1. low-density a-InGaZnO4 (ρ = 4.75 g/cm³), Ga atom (bonded to 4 O; 3.33 Å from the defect) at an O vacancy (charge +2; the missing O was bonded to 1 In, 1 Ga and 1 Zn; nearest metals Zn at 1.9 Å, In at 2.2 Å, Ga at 2.5 Å, Ga at 3.2 Å and Ga at 3.3 Å): HSE06 on r2SCAN geometries (remark: such values missed their lab check; a learned potential made the glass) quadrupole coupling C_Q of ⁷¹Ga 30.2 MHz